Simulation summary

hexagonal nickel antimonide, P = 15 GPa | DFT (PBE) (remark: doubtful) | Fermi-surface average of v_F 7.039 10⁵ m/s
B2 cobalt aluminide, -2% [001] uniaxial strain | optB88-vdW (remark: doubtful) | Fermi-surface average of v_F 2.821 10⁵ m/s
NiAs-type titanium arsenide | DFT (PBEsol) (remark: doubtful) | Fermi-surface average of v_F 2.729 10⁵ m/s
Ba (barium metal) (Im3̄m, cubic), P = 3 GPa | DFT (PBE) | Fermi-surface average of v_F 4.460 10⁵ m/s | ħω_p (directional average) 3.880 eV | direction-averaged ρλ 16.10 10⁻¹⁶ Ω m²
NbC (niobium monocarbide) (P6₃/mmc, hexagonal), in the NbN lattice | r2SCAN meta-GGA (remark: doubtful) | Fermi-surface average of v_F 4.506 10⁵ m/s
intermetallic TaMoW₂ (P4/mmm, tetragonal) | DFT (PBE) (remark: doubtful) | Fermi-surface average of v_F 7.574 10⁵ m/s
intermetallic ZnCu (Pmma, orthorhombic), in the AlCu lattice | DFT-LDA (remark: doubtful) | Fermi-surface average of v_F 10.38 10⁵ m/s
ε-hafnium dihydride | AM05 (remark: doubtful) | Fermi-surface average of v_F 4.999 10⁵ m/s
L12 CuAu₃, in the LiAu₃ lattice | DFT-LDA | Fermi-surface average of v_F 8.193 10⁵ m/s | modulus of rigidity (Hill average) 36.87 GPa | VRH Young's modulus 103.6 GPa | second-order elastic constant C11 213.2 GPa | second-order elastic constant C12 167.5 GPa | second-order elastic constant C44 50.81 GPa
intermetallic Hf₂CuAl (Fm3̄m, cubic) | DFT (PBEsol) | Fermi-surface average of v_F 2.927 10⁵ m/s | ħω_p (directional average) 2.539 eV | direction-averaged ρλ 28.95 10⁻¹⁶ Ω m²
TiAl₃ (titanium trialuminide) (P4/mmm, tetragonal), in the CoAl₃ lattice | DFT (PBEsol) (remark: doubtful) | Fermi-surface average of v_F 3.684 10⁵ m/s
Ni3Ge (Pm-3m), on the lattice of Ni3Sn | DFT-LDA | Fermi-surface average of v_F 1.324 10⁵ m/s | largest atomic spin magnetic moment 0.000 μ_B
intermetallic NbRuPtTi (P4mm, tetragonal) | r2SCAN meta-GGA | Fermi-surface average of v_F 3.782 10⁵ m/s
CrB-type CaSi (Cmcm) | DFT-LDA (remark: doubtful) | Fermi-surface average of v_F 3.405 10⁵ m/s
intermetallic AgAl₃ (Cmmm, orthorhombic), in the CuAl₃ lattice | DFT-LDA (remark: doubtful) | Fermi-surface average of v_F 10.09 10⁵ m/s
LiPt (P-6m2) | DFT-LDA | Fermi-surface average of v_F 8.938 10⁵ m/s
intermetallic ZrAu₂In (Fm3̄m, cubic), in the ZrCu₂In lattice | LDA (VWN)+SOC (remark: doubtful) | Fermi-surface average of v_F 7.284 10⁵ m/s
vanadium silicide (VSi₃) (I4/mmm, tetragonal) | DFT (PBEsol) (remark: doubtful) | Fermi-surface average of v_F 3.238 10⁵ m/s
B2 WMo (Pm-3m) | DFT (PBE) (remark: doubtful) | Fermi-surface average of v_F 5.808 10⁵ m/s
hcp rhenium, biaxially strained by +3% in the (101̄0) plane | DFT (PBEsol) (remark: doubtful) | Fermi-surface average of v_F 4.994 10⁵ m/s
nickeline (nickel arsenide) (P6₃/mmc, hexagonal), P = 5 GPa | WC (remark: doubtful) | Fermi-surface average of v_F 5.602 10⁵ m/s
4H-Ag (P63/mmc), started as P63/mmc | r2SCAN meta-GGA (remark: doubtful) | Fermi-surface average of v_F 14.40 10⁵ m/s
CoTe (cobalt(II) telluride) (P6₃/mmc, hexagonal) | WC+SOC | Fermi-surface average of v_F 3.675 10⁵ m/s
intermetallic AuAg₂Sn (P3m1, trigonal) | RPBE (remark: doubtful) | Fermi-surface average of v_F 11.34 10⁵ m/s